DFT results

F occupying the oxygen site in amorphous 2:1:1 In-Ga-Zn oxide / HSE06 (remark: a learned potential made the glass; not checked against measurements) / standard deviation over sites of the Fermi level, counted upwards from the conduction band minimum, at which the ion takes two electrons and parts into a neutral O vacancy and a distant ion (charge +1): 0.11 eV
Cl on O's site in amorphous In-Ga-Zn oxide (In:Ga:Zn = 1:1:2) / HISS (remark: a learned potential made the glass; not checked against measurements; the sites that gave a value needn't be typical) / standard deviation over sites of the Fermi level, counted upwards from the conduction band minimum, at which the ion takes two electrons and parts into a neutral O vacancy and a distant ion (charge +1): 0.29 eV
F dopant at the O site of amorphous In-Ga-O with cation ratio In:Ga = 2:1 / HISS (remark: a learned potential made the glass; not checked against measurements; the sites that gave a value needn't be typical; some of the neutral vacancies are shallow in r2SCAN, and may ionise in a larger cell) / standard deviation over sites of the Fermi level, counted upwards from the conduction band minimum, at which the ion takes two electrons and parts into a neutral O vacancy and a distant ion (charge +1): 0.21 eV